First-principles data

| Formula | Space group | Case | Theory | Remark | Result |
|---|---|---|---|---|---|
| tetragonal (P42/nmc) Hf0.5Zr0.5O2 with La on 12.5% of the cation sites and compensating vacancies on 3.12% of the O sites | - | clamped to the polar phase's (001) plane at 0% biaxial strain, in its own lowest orientation, one quasi-random Hf14Zr14La4O62 cell | DFT-LDA | not checked against measurements; the tetragonal cell is distorted, and is tetragonal only on average | shortest pseudocubic lattice parameter 5.067 Å; intermediate pseudocubic lattice parameter 5.093 Å; maximum pseudocubic lattice parameter 5.228 Å |
| quartz (O$_2$Si) | No. 154 | complex formed by a F atom occupying an O lattice site and a F atom occupying an O lattice site, charge -1, spin 1/2, about C1 symmetry, nucleus: Si with 4 O at 1.58 to 1.63 Å, 3.14 Å from the atom with the most spin | DD-PBE0 on HSE06 geometries | this charge is never the stable one | Voronoi atomic spin population ρ 0.008 electrons |
| the reaction Al(CH3)2BrCl* → Al(CH3)2Br* + Cl* on Al-terminated γ-TiAl(110) | - | - | r2SCAN+rVV10//rev-vdW-DF2 | the same calculation in rev-vdW-DF2 missed its lab check; no saddle, as the path falls straight to the products; the slab's lower magnetic state isn't used | forward barrier on the proposed reaction coordinate, measured from the adsorbed reactant 0.60 eV |
| Ti(C$_2$H$_5$)Cl$_3$* → TiCl$_3$* + C$_2$H$_5$* on Al-terminated Al$_3$Ti(110) | - | - | r2SCAN+rVV10//rev-vdW-DF2 | this method puts whole depositions too far uphill; may include the slab's own magnetism | reaction energy for separately adsorbed reactants and products 0.31 eV |
| cubic CaF$_2$ | - | S atom occupying a F lattice site | DD-RSH-CAM | an unsure finite-size correction; the carriers may be the host's own; a charge may not be stable; the host's gap may be too wide; this method missed its lab check | (+5/+3) thermodynamic transition level above the valence band edge 3.98 eV; (+5/+3) thermodynamic transition level below the conduction band edge 9.36 eV |
| orthorhombic K-Ga compound KGa | No. 62 | r2SCAN-relaxed structure, b < c < a | PBEsol + Boltzmann transport with a constant relaxation time | the same calculation in r2SCAN missed its lab check on Hall coefficients for a constant mean free path; the mean Hall coefficient's sign depends on the scattering that is assumed; may not be converged; so anisotropic that a polycrystal's value can lie far from the mean | low-field Hall coefficient R$_0$ for H ∥ a at T = 295 K 21.1 ×10⁻¹⁰ m³/C; low-field ordinary Hall constant at 295 K for a field applied along the b direction (positive if hole-like) -176 ×10⁻¹⁰ m³/C; 295 K low-field ordinary Hall coefficient (B along c, electrons negative, holes positive) 15.1 ×10⁻¹⁰ m³/C; ordinary Hall coefficient R$_0$ in the weak-field limit at 295 K, averaged over directions (negative for electron-like carriers) -46.5 ×10⁻¹⁰ m³/C |
| the intermediate in the aqueous cleavage of the Si-O bond of Si(OH)3-OH by HF2⁻ | - | no further explicit waters, etchant at 1 mol/L, associative path; at this point: adduct | B3LYP-D4/C-PCM | - | Si(central)–O(leaving) bond length 1.682 Å; internuclear separation R(Si–F) of the new bond 1.753 Å; bond angle between the newly attached and departing groups 91 ° |
| a free-standing (111) film of 5 cation layers cut from cubic P-43m ZrO2 | - | in-plane lattice relaxed, with areas as cut, bare, held to its symmetry | r2SCAN+rVV10 | not checked against measurements | polymorph energy of the bulk from which the slab was cut, measured from the monoclinic (P21/c) bulk 88.4 meV per cation |
| InGaZnO$_4$ in the amorphous state | - | O atom (neighbours Ga at 1.81 Å (which has 4 O), Ga at 1.85 Å (4 O), Zn at 2.08 Å (4 O)), undefected host, quenched structure no. 5 | r2SCAN ΔSCF | not checked against measurements; a learned potential made the glass | ΔE$_B$(O 1s) with respect to the pristine-film O average 0.72 eV |
| beta-N$_4$Si$_3$ | - | complex formed by a B atom occupying a Si lattice site and a N vacancy, charge 0, on the N site with 3 Si at 1.73 Å, atom: Si with 3 N at 1.75 to 1.76 Å, 1.6 Å from the defect | PBEsol ΔSCF on r2SCAN geometries | such values missed their lab check; the frozen core may make Si's shifts 10 to 20% too large | Si 2p core-electron binding energy shift (ΔCEBE) relative to the pristine lattice -0.31 eV |
| the reaction Mo(NH)F6* → Mo(HF)NF5* on Mo/N-terminated β-Mo2N(001) | - | - | harmonic transition-state theory on optB88-vdW//rev-vdW-DF2 | the same calculation in rev-vdW-DF2 missed its lab check on barriers; a reactant or product has no intact minimum; further bonds break past the saddle | log10 k$_f$(200 °C) in s⁻¹ 4.8; log10 k$_f$(300 °C) in s⁻¹ 6.2; log10 k$_f$(400 °C) in s⁻¹ 7.2 |
| elementary step cyclo[C(CHCH$_2$)CHCHCHCH]* → cyclo[C(CHCH)CHCHCHCH]* + H* on the Co(0001) surface | - | - | RPBE//rev-vdW-DF2 | not checked against measurements | reaction energy for separately adsorbed reactants and products 0.06 eV |
| Br-transfer step from adsorbed MoOBr to the Mo(111) surface, MoOBr* → MoO* + Br* | - | - | harmonic transition-state theory on RPBE//rev-vdW-DF2 | - | log10 k$_f$(200 °C) in s⁻¹ 8.6; log10 k$_f$(300 °C) in s⁻¹ 9.4; log10 k$_f$(400 °C) in s⁻¹ 9.9; log10 of the reverse reaction rate per site in s⁻¹ at unit coverages and 300 °C 7.6 |
| the aqueous equilibrium [Al(H3SiO4)(H2O)5]²⁺ ⇌ [Al(H3SiO4)(OH)(H2O)4]⁺ + H⁺ | - | ligand, in any protonation state: silicate | r2SCAN-D4/SMD//B3LYP-D4 with 12 explicit outer waters | the same calculation in ωB97M-V/SMD missed its lab check; the method's mean absolute error on like measurements is 2.6 log units | −log K$_a$ at 25 °C 2.3 |
| the gas-phase dissociative electron attachment e⁻ + CHFCl → CFCl⁻ + H | - | - | B2GP-PLYP-D3(BJ)//ωB97X-D3(BJ) | not checked against measurements | thermochemical threshold E$_{th}$(0 K) 2.18 eV |
| neutral Se atom interacting with a neutral Lu atom in vacuum | - | lowest electronic state found, relative to the separated-atom limit | scalar-relativistic Hartree-Fock | not checked against measurements | interaction potential at an internuclear distance of 0.8 Å 492.9 eV; interaction potential at an internuclear distance of 0.9 Å 304.6 eV; interaction potential at an internuclear distance of 1 Å 193.2 eV; interaction potential at an internuclear distance of 1.1 Å 124.5 eV; interaction potential at an internuclear distance of 1.2 Å 81.63 eV; interaction potential at an internuclear distance of 1.3 Å 54.45 eV |
| diamond cubic Si | No. 227 | interstitial vanadium atom, charge +1, spin 2, about D2d symmetry, nucleus: Si with 4 Si at 2.35 to 2.36 Å, 6.1 Å from the atom with the most spin, mean of 8 alike | HSE06 hybrid DFT | the ground state is unsure; the isotropic part lacks core polarization | isotropic hyperfine constant a(²⁹Si) -1.46 MHz; ²⁹Si anisotropic hyperfine parameter b (with A∥ = a + 2b) -0.18 MHz |
| silver at the [1$\bar{1}$0] tilt Σ11 (332) symmetric coincidence-site-lattice grain boundary in FCC Cu | - | solute concentration at the boundary of 1 atom/1.20 nm² | RPBE | only its sign in r2SCAN was checked against measurements | Rice-Wang strengthening energy per solute atom (positive = strengthening, negative = embrittling), solute in its most stable site on either fracture surface -0.28 eV |
| zinc-blende BP | F-43m | 300 K, relaxation-time approximation | HSE06 (partly with r2SCAN force constants) + Boltzmann transport (3- and 4-phonon and isotope scattering) | - | frequency below which phonons contribute 10% of κ$_L$ 1.5 THz; frequency below which phonons contribute 50% of κ$_L$ 5.7 THz; frequency below which phonons contribute 90% of κ$_L$ 10 THz |
| gas-phase ion-pair formation e⁻ + MgCl(NHMe) → MgCl⁻ + NHMe⁺ (rearranged) + e⁻ | - | - | PBE0-D3(BJ)//ωB97X-D3(BJ) | not checked against measurements | thermochemical threshold E$_{th}$(0 K) 7.49 eV |
| polar orthorhombic (Pca21) ZrO$_2$ with B on 12.5% of the cation sites and compensating vacancies on 3.12% of the O sites | - | zero stress, one Zr$_{28}$B$_4$O$_{62}$ SQS supercell, coherent switching, oxygen moving across the cation planes, Pbcm pathway | r2SCAN+rVV10 | the polar phase is strongly distorted | mean anion shift relative to the cation sublattice 0.860 Å; effective charge of an anion over its travel -2.01 e |
| isolated Al adatom at an In-alloyed B-type step edge on Al(111) (In in alternate edge sites) | - | - | transition-state theory on r2SCAN+rVV10 | this method missed its lab check on barriers; the adatom is metastable, as it's lower once it enters or rearranges the surface; the added element's arrangement is assumed | step-edge diffusion hop rate per path along the lower side of the step at 25 °C 1e+07 s⁻¹; step-edge diffusion hop rate per path along the lower side of the step at 100 °C 1.3e+08 s⁻¹; step-edge diffusion hop rate per path along the lower side of the step at 250 °C 2.6e+09 s⁻¹; step-edge diffusion hop rate per path along the lower side of the step at 400 °C 1.3e+10 s⁻¹ |
| gas-phase dissociative electron attachment e⁻ + SbH2(SMe) → SbH(SMe)⁻ + H | - | - | r2SCAN-D4//ωB97X-D3(BJ) | not checked against measurements | thermochemical threshold E$_{th}$(0 K) 1.15 eV |
| neutral Na atom interacting with a neutral Hf atom in vacuum | - | lowest-energy state found, μ > 0 for Hf(δ+) polarity | scalar-relativistic r2SCAN | - | electric dipole moment μ(r = 0.6 Å) -2.56 D; electric dipole moment μ(r = 0.7 Å) -0.12 D; electric dipole moment μ(r = 0.8 Å) -0.22 D; electric dipole moment μ(r = 0.9 Å) -0.39 D; electric dipole moment μ(r = 1 Å) -0.42 D; electric dipole moment μ(r = 1.1 Å) -0.47 D |
| O interstitial in 2:3:1 (In:Ga:Zn) amorphous In-Ga-Zn oxide | - | at the position where it settles into a peroxide moiety at charge 0, one O bridging In atoms at 2.16 and 2.26 Å, the other bridging In atoms at 2.16 and 2.24 Å | HSE06 (relaxed in HSE06) | a learned potential made the glass; not checked against measurements, and a related check on crystals missed; one site in one model; the glass itself moved as HSE06 relaxed it | (0/−1) thermodynamic transition level below the conduction band edge 1.35 eV; (−1/−2) thermodynamic transition level below the conduction band edge 1.53 eV; (0/−2) thermodynamic transition level above the valence band edge 1.31 eV; (0/−1) thermodynamic transition level above the valence band edge 1.40 eV; (−1/−2) thermodynamic transition level above the valence band edge 1.22 eV |
| reactant-complex minimum on the gas-phase potential energy surface for HfCl$_4$ + Si(OCH$_3$)(OSiH$_3$)$_3$ → Hf(CH$_3$O)Cl$_3$ + SiCl(OSiH$_3$)$_3$ | - | singlet; second reactant: a molecular model of a methoxy group; surface modeled: silica | ωB97X-D3(BJ) | - | r_Hf–Cl (bond cleaved in the reaction) 2.42 Å; hafnium-chlorine bond order from Mayer analysis for the bond that the reaction breaks 0.95; r_Si–O (bond cleaved in the reaction) 1.66 Å; silicon-oxygen bond order from Mayer analysis for the bond that the reaction breaks 0.99; Hf–O distance (bond formed in the reaction) 2.29 Å; Hf-O Mayer bond order (bond formed by the reaction) 0.32 |
| H-covered AlN(0001) | - | reaction SiH4(g) + H* → SiH3* + H2(g) (exchange with a surface group; the molecule's H atom bonds to the surface group's H atom, and the rest of the molecule stays on the surface) at a surface Al atom, H on three top atoms in four, 1.00 nm² cell | r2SCAN+rVV10 | not checked against measurements | forward reaction barrier from the adsorbed state 1.11 eV; energy of the transition state above the separated reactants 0.20 eV; E$_a$,rev (from adsorbed products) 1.01 eV |
| CoSi | P213 | Co on Si's site paired with one Si vacancy | RPBE + transition-state theory with r2SCAN vibrations | the same calculation in r2SCAN missed its lab check on diffusion in compounds; uses lower magnetic states in which it wasn't relaxed | log10 D$_d$ (D$_d$ in cm²/s, diffusivity of the defect itself, T = 300 °C) -11.3 |
| one Sn atom on substrate-free monolayer 1H-MoTe$_2$ with an isolated O_Te point defect in the top Te sublayer | - | - | RPBE on r2SCAN+rVV10 geometries | not checked against measurements; from below, a trap on the path costs more to leave; assumes that the spin changes freely | through-sheet diffusion barrier from above, starting at the landing site 1.78 eV; E$_a$ for penetration of the sheet from below, from the landing site 1.76 eV |
| amorphous In-Ga-Zn-O (In:Ga:Zn = 2:1:3) | - | O vacancy holding one H (charge 0; as H on metal; the missing O was bonded to 2 In, 1 Ga and 1 Zn; nearest metals In at 1.7 Å, In at 1.8 Å, Ga at 2.5 Å, Zn at 2.6 Å and Zn at 3.2 Å) | HSE06 hybrid DFT | not checked against measurements; a learned potential made the glass | E(q) − [E(q+1) + E(q−1)]/2 (positive means charge state q is never stable) 0.93 eV |
| the gas-phase reaction AsF3 + NH3 → AsF2(NH2) + HF | - | - | transition-state theory on CCSD(T)//PBE0-D3(BJ) | not checked against measurements; the barrier from the reactants' complex may be much higher | log10 of the pseudo-first-order rate constant in s⁻¹ at 100 Pa of co-reactant and 200 °C -4.1; log10 of the pseudo-first-order rate constant in s⁻¹ at 100 Pa of co-reactant and 300 °C -2.9; log10 of the pseudo-first-order rate constant in s⁻¹ at 100 Pa of co-reactant and 400 °C -2.0 |
| isolated neutral Be–Be atom pair | - | lowest-energy state found, separate α and β spatial orbitals | scalar-relativistic ωB97M-V | unlike r2SCAN's | N$_α$ − N$_β$ at R = 1.8 Å 0.00 |